{"compound": "monoclinic HfO₂(-111) with oxygen replaced by sulfur at 3.1 per nm², starting from the clean surface", "system": "recoil ejection of HfS from the surface, kick along the outward surface normal applied to HfS as a unit, bridging ligands included, 4 Hf-O, 1 Hf-S and 1 S-Hf surface bonds, Hf 1.48 Å beneath the topmost atom, 1.31 nm² supercell, T = 0 K", "method": "r²SCAN", "mean Bader charge of the Hf bonded to it (before the kick) [e]": 2.51, "mean Bader charge of the O bonded to it (before the kick) [e]": -1.30, "mean Bader charge of the S bonded to it (before the kick) [e]": -1.16}